DFT results

With B2GP-PLYP-D3(BJ)//ωB97X-D3(BJ), we obtain for the gas-phase dissociative ionization e⁻ + FeCpH → FeH + Cp⁺ + 2 e⁻ (remark: not checked against measurements; spin-contaminated) a thermodynamic energy threshold E_thr at 0 K of 12.17 eV.